r2SCAN+rVV10 run on La2GaN3 (C2/c) finished: interband spacing to the next-higher band at the electron band edge = 0.10 eV, minimum energy spacing between the highest and second-highest valence bands near the band edge = 0.05 eV, hole effective mass in the lightest direction = 0.56 m_0, effective hole mass m_h* along the direction of largest mass = 3.00 m_0, magnitude of the exchange splitting of the valence band edge = 0.00 eV, vertical energy spacing from the valence band edge to the next band below = 0.13 eV
r²SCAN run on YZrO₃ (C2), (101̄) facet finished: γ_surf = 1.59 J/m2
derived from HSE06, and from the study of a defect (r2SCAN, against HSE06's band edges) run on Lu₂O₂(O₂) (C2/m), H in an interstitial position finished: energy of formation of singly positively charged hydrogen with the Fermi energy at the hydrogen donor level = 1.12 eV
HSE06, as a correction to r2SCAN run on CaAl₂O₄ (monocalcium aluminate) (P2₁), (101̄) facet, atoms: as cut, against: SiC finished: ionisation potential at the HSE06 level = 5.82 eV, E_vac − E_C (HSE06) = -0.19 eV
HSE06 run on TiGeO₃ (R3̄) finished: theoretical energy gap = 2.03 eV
the study of adsorption in HSE06+D4 (starting from r2SCAN's structures) run on LiNiNbO₄ (P4₁22), (110) facet, slab: large finished: NH₃ adsorption energy (HSE06+D4) = -1.12 eV
r²SCAN run on Sc₂Cu₃ (Cmcm) finished: mass density = 5.69 g/cm3, decomposition energy (negative if stable) = 59 meV per atom, cohesive energy = 4.14 eV atom⁻¹, DOS(E_F) = 0.70 per eV per atom
HSEsol run on YIn₃₁Se₃₂S₁₆ (Cm) finished: atomic volume = 33.1 Å^3/atom
HSE06 run on Mg₃SbN (Pm3̄m) finished: net magnetic moment μ = 0.00 Bohr magnetons per atom
r²SCAN run on Sc4SbS3 (P63/mmc), (20-23) surface finished: γ_surf = 0.94 J/m2
the study of adsorption in HSE06+D4 (starting from r2SCAN's structures) run on Hf₂CN (R3̄m), (101̄4) facet finished: energy of adsorption of oxygen from D4-corrected HSE06 = 0.09 eV
r²SCAN run on Ca₂Eu₂In₂N (I4₁/amd) finished: largest site-resolved magnetic moment = 6.58 μB, magnetization = 0.00 T, magnitude of the spin polarization at the Fermi level = 0.00 %, FM stabilisation energy against the most favourable competing order = -17 meV per magnetic atom
r2SCAN+rVV10 run on PbIBr (lead bromide iodide) (Pnma) finished: net magnetic moment μ = 0.00 Bohr magnetons per atom
r²SCAN run on ScHf₂N₃ (P6₃mc) finished: enthalpy of formation = -2.07 eV atom⁻¹
r²SCAN run on CeThSi4 (I-4m2) (remark: the magnetic order is undecided) finished: net magnetic moment μ = 0.00 Bohr magnetons per atom
the study of adsorption in BEEF-vdW (on RPBE's structures) run on MnPtZn2 (Pmmn), (001) surface finished: BEEF-vdW ensemble uncertainty in the O adsorption energy = 0.27 eV, BEEF-vdW ensemble uncertainty in the N adsorption energy = 0.26 eV, BEEF-vdW ensemble uncertainty in the adsorption energy difference between N and O = 0.16 eV